DFT results

The vacancy-Sn pair (V_O–Sn_Hf) in m-HfO2 was studied in DFT-r2SCAN, where its pairing energy for (Sn_Hf–V_O)^2+ from Sn_Hf^0 + V_O^2+ (energy cost of separating the pair) equals 0.36 eV, its pairing energy for (Sn_Hf–V_O)^0 from Sn_Hf^0 + V_O^0 (energy cost of separating the pair) equals 2.02 eV, its pairing energy for (Sn_Hf–V_O)^- from Sn_Hf^- + V_O^0 (energy cost of separating the pair) equals 2.10 eV and its pairing energy for (Sn_Hf–V_O)^2- from Sn_Hf^2- + V_O^0 (energy cost of separating the pair) equals 1.39 eV.